Computed values

Q: What does DFT (r2SCAN) give for cubic SrTiO₃ (Pm-3m) doped with Ce on 6.25% of the Ti sites (1.0×10²¹ cm⁻³) (non-SOC calculation, ordered array of neutral impurities, host at its undoped r2SCAN lattice constants) (remark: not checked against measurements; forms that distort the whole host were lower)?
A: The mean energy of the Ce f level in the conduction band (above the valence band edge) is 3.44 eV, the bottom of the Ce f level in the conduction band (above the valence band edge) is 2.97 eV, the top of the Ce f level in the conduction band (above the valence band edge) is 4.23 eV, the filling of the Ce f level in the conduction band is 0.0 % and the share on Ce of the Ce f level in the conduction band is 59 %.